Task: estimate the r2SCAN result for crystalline AuPt on amorphous ZrO2 with 2 O/nm² between them (remark: a learned potential made the glass; this method failed its lab check).
Answer: effective work function 5.629 eV

Q: What does HSE06+SOC give for the In0.625Al0.375As0.6875Sb0.3125–In0.875Ga0.125As0.875Sb0.125 heterointerface, coherently strained to (001)-oriented AlSb?
A: The electron barrier from the first layer into the second is -0.563 eV, the hole barrier from the first layer into the second is -0.017 eV, the calculated first layer's gap is 0.647 eV and the calculated second layer's gap is 0.066 eV.

Task: estimate the r²SCAN+rVV10 result for VB(111) [Cmcm] on a CaMg2As2(10-11) [P-3m1] substrate.
Answer: shortest distance across 2.21 Å and interface dipole 1.43 eV

Task: estimate the r²SCAN+rVV10 result for Ta(110) [Im-3m] on a PdSe2(001) [Pbca] substrate.
Answer: shortest distance across 2.56 Å and interface dipole 0.10 eV

Task: estimate the r²SCAN+rVV10 result for VH2(111) [Fm-3m] on a SrO(100) [Fm-3m] substrate (remark: this method failed a lab check: work of separation).
Answer: work of separation 0.66 J/m²

Task: estimate the r²SCAN+rVV10 result for Co2B(101) [I4/mcm] on a SrZrN2(10-14) [R-3m] substrate (remark: this method failed a lab check: work of separation).
Answer: work of separation 2.26 J/m²

Q: What does r²SCAN+rVV10 with HSE06 band edges give for R-3m LiRhO2(10-14) on P4mm PbTiO3(210)?
A: The valence offset (film less substrate) is 0.16 eV and the conduction offset (film less substrate) is 0.68 eV.

Q: What does r²SCAN+rVV10 give for Ag(100) [Fm-3m] on a FeAl3Si2(001) [Pbcn] substrate?
A: The work of separation is 2.32 J/m², the shortest distance across is 2.48 Å and the contact potential is -0.42 eV.

Q: What does r²SCAN+rVV10 with HSE06 band edges give for Sr3V2O8(0001) [R-3m] contacted by In(101) [I4/mmm] (remark: this method failed a lab check: a barrier's change between two metals on one substrate)?
A: The electron barrier is 1.70 eV and the hole barrier is 3.53 eV.

Q: What does r2SCAN give for the amorphous HfSiO4/NbSi interface (remark: a learned potential made the glass)?
A: The work function of the parted electrode is 4.316 eV and the unrelaxed work of separation is 0.980 J/m².

Task: estimate the r²SCAN+rVV10 with HSE06 band edges result for CaMg2N2(0001) [P-3m1] contacted by Cu(100) [Fm-3m] (remark: this method failed a lab check: a barrier's change between two metals on one substrate).
Answer: electron barrier 2.12 eV and hole barrier 1.18 eV

Task: estimate the r²SCAN+rVV10 result for Fd-3m Si(110) on P-4m2 Ga2AsP(100) [zincblende (110)].
Answer: work of separation 2.68 J/m², shortest distance across 2.29 Å and interface dipole 0.18 eV